the reaction CH3C(CH3)NH2* → CH3C(CH2)NH2* + H* on Rh(111) by r2SCAN+rVV10//rev-vdW-DF2 (remark: not checked against measurements; the slab's lower magnetic state isn't used) -> ΔEr (each adsorbed species calculated separately) -0.31 eV
the reaction SiHF* → SiH* + F* on Ni-terminated δ-Ni2Si(100) (axes b < a < c) by rev-vdW-DF2 (remark: not checked against measurements) -> ΔEr (each adsorbed species calculated separately) 0.66 eV
dissociation of adsorbed Ru(C2H5) into adsorbed Ru(C2H4) and H on Ru(10-11) by rev-vdW-DF2 (remark: this method puts whole depositions too far uphill) -> ΔEr (each adsorbed species calculated separately) -0.32 eV
SiF2N(CH3)2(ads) → N(CH3)2(ads) + SiF2(ads) on hexagonal MoSi2(10-11) (Si termination) by RPBE//rev-vdW-DF2 (remark: not checked against measurements) -> ΔEr (each adsorbed species calculated separately) -0.03 eV
the reaction HCOOH* → HCOO* + H* on Mo(110) precovered with 5.3 Cl per nm², 1.12 nm² cell by r2SCAN+rVV10//rev-vdW-DF2 (remark: not checked against measurements; the layer rearranges into a higher form than its reference, and a lower one may exist) -> ΔEr (each adsorbed species calculated separately) -1.38 eV
loss of one Cl atom from adsorbed AlBrCl2 to the Al/Sc-terminated Al3Sc(111) surface, leaving AlBrCl* and Cl* by r2SCAN+rVV10//rev-vdW-DF2 (remark: this method puts whole depositions too far uphill) -> ΔEr (each adsorbed species calculated separately) -0.13 eV
CH2CH* fragmentation step giving CH2* + CH* on an Ir(111) slab by RPBE//rev-vdW-DF2 (remark: not checked against measurements) -> ΔEr (each adsorbed species calculated separately) -0.20 eV
loss of one H atom from adsorbed Hf(NH)Br to the Hf/N-terminated HfN(100) surface, leaving HfNBr* and H* by optB88-vdW//rev-vdW-DF2 (remark: this method puts whole depositions too far uphill; the program warned about an electronic state) -> ΔEr (each adsorbed species calculated separately) 0.34 eV
the reaction CH3CH2C* → CH3CHC* + H* on Al-terminated Al3Ta(110) by rev-vdW-DF2 (remark: not checked against measurements) -> ΔEr (each adsorbed species calculated separately) 0.46 eV
reaction RuF5* + AlH3* → AlH3F* + RuF4* on the Al-terminated RuAl(100) surface by r2SCAN+rVV10//rev-vdW-DF2 (remark: this method puts whole depositions too far uphill) -> ΔEr (each adsorbed species calculated separately) -2.52 eV
amorphous Si3N4 with 4.3 NH2 and 4.3 NH per 100 Å² of surface, reaction [CH3O3S]* + Hf(NMe2)4 → NMe2* + [CH3O3S]Hf(NMe2)3 (Hf(NMe2)4 = tetrakis(dimethylamido)hafnium) at a full inhibitor layer of methanesulfonic acid (bound by MeSO3H + NH2* → CH3SO3* + NH3; 3.4 per nm²), less one molecule per cell,, in-plane cell area 1.16 nm² by r2SCAN+rVV10 (remark: not checked against measurements; its edge-sharing tetrahedra may be unusually reactive; one patch of a glass that a learned potential made; the separated products may be too high; the slab has a lower form) -> reaction energy including product desorption, relative to the separated reactants -0.64 eV
fluorosilicate glass (SiOF) with 7% F (modelled as Si36F8O68), reaction Si-F + HCl → Si-Cl + HF of one molecule with one Si-F bond, at one 1.58 Å bond picked as typical, with the attacked Si bonded to F at 1.58, O at 1.60, O at 1.60 and O at 1.63 Å, and the leaving F to 1 Si by r2SCAN on r2SCAN+rVV10 geometries (remark: the same calculation in r2SCAN+rVV10 missed its lab check on reaction energies; the glass is a bond-switching model) -> reaction energy (relative to the gas-phase molecule and pristine glass, by-product in the gas phase, negative if exothermic) 0.72 eV
reaction AlH(acac)* → Al(acac)* + H* on Al/Ni-terminated NiAl(110), acac: acetylacetonate by RPBE//rev-vdW-DF2 (remark: this method puts whole depositions too far uphill) -> ΔEr (each adsorbed species calculated separately) -0.07 eV
bare (100) face of TiN, reaction RuCp2 → C10H9Ru* + H* (by C-H scission, on the surface's metal atoms; RuCp2 = bis(cyclopentadienyl)ruthenium) at a full inhibitor layer of trimethoxy(propyl)silane (bound by Si(nPr)(OMe)3 → SiC5H13O2* + CH3O*; 1.7 per nm²), in-plane cell area 1.78 nm² by optB88-vdW//r2SCAN+rVV10 (remark: not checked against measurements) -> reaction energy with the products still adsorbed, referenced to the separated reactants 1.67 eV
otherwise H-covered 4H-SiC(000-1) with bilayer steps, reaction Si2H6(g) → SiH3* + SiH3* (dissociative adsorption; SiH3 goes to the C atom and SiH3 to the Si atom) at an atom of a step's edge and a top atom bonded to it (bare Si and bare C), 2.62 nm² cell by HSE06-D3(BJ)//r2SCAN+rVV10 (remark: not checked against measurements; other bonds change too; the product isn't quite the equation's) -> energy of the product relative to the separated reactants -1.86 eV
elementary step Co(CO)3(NO)* → Co(CO)3* + NO* on CoAl(110) with mixed Al/Co termination by RPBE//rev-vdW-DF2 (remark: this method puts whole depositions too far uphill) -> ΔEr (each adsorbed species calculated separately) -1.07 eV
Si40C44H60 model of a-SiC:H at 42 at% H, reaction Si-CH3 + HCl → Si-Cl + CH4 of one molecule with one Si-CH3 bond, average of 3 typical bonds by rev-vdW-DF2 on r2SCAN+rVV10 geometries (remark: the same calculation in r2SCAN+rVV10 missed its lab check on reaction energies; the glass is a bond-switching model) -> reaction energy (relative to the gas-phase molecule and pristine glass, by-product in the gas phase, negative if exothermic) -1.25 eV
SiCl3OC(CH3)(CHC(CH3)(O))_ad → acac_ad + SiCl3_ad on RhSi(011) (MnP prototype, Si termination, b < a < c), acac: acetylacetonate by rev-vdW-DF2 (remark: not checked against measurements; a lower, chelated state may have been missed) -> ΔEr (each adsorbed species calculated separately) -0.36 eV
H/Si(100)-(2×1) at one H per dimer atom, reaction Si-H* + Mo(NMe2)4 → Si-Mo(NMe2)3* + HNMe2 (Mo(NMe2)4 = tetrakis(dimethylamido)molybdenum), in-plane cell area 1.18 nm² by HSE06-D3(BJ)//r2SCAN+rVV10 (remark: not checked against measurements) -> reaction energy including product desorption, relative to the separated reactants -0.79 eV
reaction TiCpCl2* → TiCpCl* + Cl* on Si-terminated C54-TiSi2(111) by RPBE//rev-vdW-DF2 (remark: this method puts whole depositions too far uphill) -> ΔEr (each adsorbed species calculated separately) 0.01 eV
IrF6(a) + SiI3(a) → IrF5(a) + SiFI3(a) step at the silicon-terminated (011) plane of IrSi (indexed with b < a < c) by optB88-vdW//rev-vdW-DF2 (remark: this method puts whole depositions too far uphill) -> ΔEr (each adsorbed species calculated separately) -1.01 eV
the reaction Rh(C2H5)(CO)2* → Rh(CO)2* + C2H5* on Al/Rh-terminated RhAl(110) by optB88-vdW//rev-vdW-DF2 (remark: this method puts whole depositions too far uphill) -> ΔEr (each adsorbed species calculated separately) -0.19 eV
the reaction SiClCH3* → CH3* + SiCl* on Cu(111) by optB88-vdW//rev-vdW-DF2 (remark: not checked against measurements) -> ΔEr (each adsorbed species calculated separately) 0.91 eV
amorphous Al2O3 with 7.2×10¹⁴ OH/cm², reaction MoCl5 → MoCl4* + Cl* (with one of the surface's O pulled off it and onto the Mo in the product's settled form, so that the unit has no bond to the surface), in-plane cell area 1.11 nm² by rev-vdW-DF2//r2SCAN+rVV10 (remark: not checked against measurements; one patch of a glass that a learned potential made; other bonds change too; the slab has a lower form) -> ΔE_rxn (separated reactants → adsorbed products, surface annealed) -2.60 eV
amorphous TiO2 with 4.1×10¹⁴ OH/cm², reaction O-H* + HfCl4 → O-HfCl3* + HCl at a full inhibitor layer of butylphosphonic acid (bound by BuPO3H2 + OH* → PC4H10O3* + H2O; 3.4 per nm²), in-plane cell area 1.46 nm² by rev-vdW-DF2//r2SCAN+rVV10 (remark: not checked against measurements; a surface atom is drawn up, over an unknown barrier; one patch of a glass that a learned potential made; other bonds change too) -> reaction energy including product desorption, relative to the separated reactants 1.07 eV
hydroxylated m-ZrO2(-111) with 4.5 bridging OH/nm², reaction O-H* + HfCl4 → O-HfCl3* + HCl at a full inhibitor layer of butylphosphonic acid (bound by BuPO3H2 + OH* → PC4H10O3* + H2O; 4.5 per nm²), less one molecule per cell,, in-plane cell area 1.33 nm² by ωB97M-V//r2SCAN+rVV10 (remark: not checked against measurements; other bonds change too; the reference layer relaxed to a lower form) -> reaction energy with the products still adsorbed, referenced to the separated reactants -0.27 eV
clean W(110), reaction HfCp(NMe2)3 → C11H22HfN3* + H* (by C-H scission; HfCp(NMe2)3 = (cyclopentadienyl)tris(dimethylamido)hafnium) at a full inhibitor layer of trimethoxy(phenyl)silane (bound by SiPh(OMe)3 → SiC9H13O3* + ½ H2; 1.3 per nm²), less one molecule per cell,, in-plane cell area 1.48 nm² by rev-vdW-DF2//r2SCAN+rVV10 (remark: not checked against measurements; a spectator ligand has slipped on or left its metal) -> reaction energy with the products still adsorbed, referenced to the separated reactants -2.07 eV
dissociation of adsorbed HCOOH into adsorbed HCOO and H on Ni(111) by rev-vdW-DF2 (remark: not checked against measurements) -> ΔEr (each adsorbed species calculated separately) -0.71 eV
carbon-doped oxide (SiCOH) with one CH3 for every three Si (amorphous Si30C10O55H30 model), reaction Si-O + H2 → Si-H + H-O of one molecule with one Si-O bond, local geometry of one site selected for a low transition state: Si–O 1.63 Å, Si–O–Si 126°, 4 O nearest neighbours at the attacked Si, 2 Si at the leaving O by r2SCAN+rVV10 (remark: this method missed its lab check on reaction energies; the glass is a bond-switching model) -> energy change on reaction, starting from the free gas and the gas-free glass (negative when favoured) 0.96 eV
Pt(111) bearing 8.4 terrace F per nm², etch step *PtF3 + *F → PtF4(g) (the Pt is an adatom, and takes F from the terrace), 1.07 nm² slab cell by RPBE//r2SCAN+rVV10 (remark: not checked against measurements; its electronic state is in doubt) -> energy change of the surface reaction up to the adsorbed products, without desorption -0.31 eV, reaction energy to the adsorbed product in its most stable configuration found -0.48 eV
the reaction SiIOH* → OH* + SiI* on Si-terminated tetragonal WSi2(112) by optB88-vdW//rev-vdW-DF2 (remark: not checked against measurements) -> ΔEr (each adsorbed species calculated separately) -0.25 eV
H/Ge(100)-(2×1) at one H per dimer atom, reaction Ge-H* + Ge2H6 → Ge-GeH3* + GeH4, in-plane cell area 1.28 nm² by HSE06-D3(BJ)//r2SCAN+rVV10 (remark: not checked against measurements) -> reaction energy with the products still adsorbed, referenced to the separated reactants -0.61 eV, reaction energy including product desorption, relative to the separated reactants -0.39 eV, desorption energy E_des of the gas-phase product 0.23 eV